Calculated properties

Task: estimate the HISS+SOC result for the orthorhombic KLi2Sb(010) surface (Pmmn, No. 59) (14.0 Å film) (remark: doubtful: it includes the strain energy of another functional's geometry).
Answer: surface energy γ 0.36 J m-2

Task: estimate the r2SCAN meta-GGA result for the orthorhombic NiAu6Cu5(001) surface (Immm, No. 71) (6.0 Å film).
Answer: surface energy γ 1.31 J m-2

Task: estimate the r2SCAN meta-GGA result for the (010) surface of Hf2Co4Ga3 (C2/m) (8.6 Å film).
Answer: surface energy γ 1.80 J m-2

Task: estimate the r2SCAN meta-GGA result for the tetragonal Mg2LaSnGe(100) surface (I4mm, No. 107) (11.0 Å film).
Answer: surface energy γ 1.05 J m-2

Task: estimate the mBEEF result for the orthorhombic ZrPtGe(001) surface (Pnma, No. 62) (15.3 Å film) (remark: doubtful: it includes the strain energy of another functional's geometry).
Answer: surface energy γ 2.20 J m-2

Task: estimate the HSE06 hybrid DFT result for the (100) surface of Sn4GeSe5 (I4) (13.9 Å film) (remark: doubtful: it includes the strain energy of another functional's geometry).
Answer: surface energy γ 0.17 J m-2

Q: What does r2SCAN meta-GGA give for the orthorhombic Ta5NbW6(001) surface (Immm, No. 71) (6.8 Å film)?
A: The surface energy γ is 3.19 J m-2.

Task: estimate the r2SCAN meta-GGA result for the tetragonal Mo2IrCo(110) surface (P4/mmm, No. 123) (5.7 Å film).
Answer: surface energy γ 3.24 J m-2

Q: What does HSE06 hybrid DFT give for the (100) surface of Na2CdTiO4 (I-4) (10.2 Å film)?
A: The surface energy γ is 0.91 J m-2.

Task: estimate the DFT-LDA result for the orthorhombic AlGa2N3(100) surface (Cmc21, No. 36) (14.2 Å film) (remark: doubtful: it includes the strain energy of another functional's geometry).
Answer: surface energy γ 2.19 J m-2

Q: What does r2SCAN meta-GGA give for the tetragonal Na2Fe2OSe2(100) surface (I4/mmm, No. 139) (6.0 Å film)?
A: The surface energy γ is 0.71 J m-2.

Task: estimate the PET-MAD-S 1.6 (machine-learned potential) result for the trigonal CaMg2S3(10-10) surface (P-3m1, No. 164) (9.8 Å film).
Answer: surface energy γ 1.41 J m-2